r²SCAN+rVV10 gives Ca₄TeSe₃ (space group R3̄m, no. 166) a net magnetic moment of 0.00 μB/atom. DFT-r2SCAN predicts that PtSiO₄ (space group P2₁/c, no. 14) has a net magnetic moment of 0.00 μB/atom. r²SCAN+rVV10 predicts that CoMgS₂ (space group Cm, no. 8) has a net magnetic moment of 0.00 μB/atom. DFT-r2SCAN predicts that BaLa3As3S (space group P4/mmm) has a net magnetic moment of 0.00 μB/atom.